Al1 C1 Co2 Fe1 (P2/m), Mo on the Fe site, 1 in 6 by HSE06 (remark: doubtful) => energy of substitution 0.07 eV
Mg9 Si5 (P63/m) by AM05 (remark: doubtful: it includes the strain energy of another functional's geometry) => formation energy -0.11 eV per atom